At the r²SCAN level, O interstitial at the C core of the vacancy-type Frank partial in SiC in P6_3mc, no. 186 (4H polytype, b = 1/4[0001], line direction ⟨11-20⟩, fault plane (0001), lowest-energy core found, one defect every 12.3 Å along the line) (remark: this method missed its lab check in Si; the clean core has a lower form, which was corrected for) shows an Eb to the dislocation (Eb > 0 attractive), EF − E_VBM = 0.57 eV of 5.37 eV and an Eb to the dislocation (Eb > 0 attractive), EF − E_VBM = 1.74 eV of 4.27 eV. According to r²SCAN, interstitial As at the perfect 60° dislocation in Si in Fd-3m, no. 227 (Burgers vector 1/2⟨110⟩, line along ⟨110⟩, glide plane (111), core structure: glide set, with a 5/7 ring and its core atoms paired along the line, one defect per 15.4 Å of line) (remark: this method missed its lab check) has an Eb to the dislocation (Eb > 0 attractive), EF − E_VBM = 0.21 eV of 3.07 eV and an Eb to the dislocation (Eb > 0 attractive), EF − E_VBM = 0.34 eV of 2.94 eV.